{"compound": "Zr3Te2Se", "space_group": "R32", "method": "vdW-DF-C09", "E_f [eV atom⁻¹]": -1.1}
{"compound": "VPt", "space_group": "P4/mmm", "system": "+2% biaxial strain in the (001) plane", "method": "HSE12s+SOC", "density of states within about 0.2 eV of the Fermi energy [states/eV per atom]": 0.465, "avg. Fermi velocity v_F [10⁵ m/s]": 6.285, "strain energy per atom [meV per atom]": 17.99, "⟨σ_∥⟩ (tension positive) [GPa]": 10.44}
{"compound": "HfVSi2O7", "space_group": "C2", "method": "HSE06", "computed E_g [eV]": 3.4}
{"compound": "LiNi5", "space_group": "P4/mmm", "method": "rev-vdW-DF2", "E_f [eV atom⁻¹]": 0.0}
{"compound": "LiAg3Ge2O6", "space_group": "P21", "method": "HSE06", "remark": "doubtful: the cell and its end members may not have kept one structure", "excess enthalpy over a mechanical mixture of P212121 Ag2GeO3 and P212121 Li2GeO3 [meV per atom]": 2.803}
{"compound": "InCs2P", "space_group": "Amm2", "method": "PBEsol", "E_f [eV atom⁻¹]": -0.3}
{"compound": "Lu4Ba3O9", "space_group": "R-3", "method": "PBEsol", "bulk modulus [GPa]": 120}
{"compound": "Sn2Rh", "space_group": "I4/mcm", "method": "r²SCAN", "remark": "doubtful", "density of states within about 0.4 eV of the Fermi energy [states/eV per atom]": 0.381}